DFT results

Q: What does r2SCAN+rVV10 give for Hg₇Cd₂₄GaSe₃₂ [P4̄3m, No. 215]?
A: The total magnetic moment per atom is 0.00 Bohr magnetons per atom.

Task: estimate the HSE06 result for Cu₂MgGeSe₄ [Pmn2₁, No. 31].
Answer: total magnetic moment per atom 0.00 Bohr magnetons per atom

Q: What does r2SCAN give for Ba₃Fe₂O₆ [P2₁/c, No. 14]?
A: The total magnetic moment per atom is 0.00 Bohr magnetons per atom.

Task: estimate the r2SCAN result for HgSnS₃ [Cc, No. 9].
Answer: total magnetic moment per atom 0.00 Bohr magnetons per atom

Q: What does HSEsol give for Ca₁₆AuSi₇O₃₂ [Cm, No. 8] (remark: the magnetic order is undecided)?
A: The total magnetic moment per atom is 0.05 Bohr magnetons per atom.

Task: estimate the HSE06 result for ordered In₀.₅Al₀.₅P [I4̄2d, No. 122].
Answer: total magnetic moment per atom 0.00 Bohr magnetons per atom

Task: estimate the r2SCAN+rVV10 result for YFe₄Ge₂ [Pnnm, No. 58].
Answer: total magnetic moment per atom 1.39 Bohr magnetons per atom

Q: What does HSE06+D3 give for Al₂SiTe [I4̄2d, No. 122]?
A: The total magnetic moment per atom is 0.00 Bohr magnetons per atom.